{"compound": "o-HfO2", "space_group": "Pca2_1, #29", "system": "O interstitial, charge +1, spin 1/2, about C1 symmetry", "method": "PBEsol on HSE06 geometries", "remark": "this charge is never the stable one; the electron may be partly the host's own", "net unpaired spin on all hafnium atoms combined [electrons]": 0.00, "net unpaired spin on all oxygen atoms combined [electrons]": 1.00}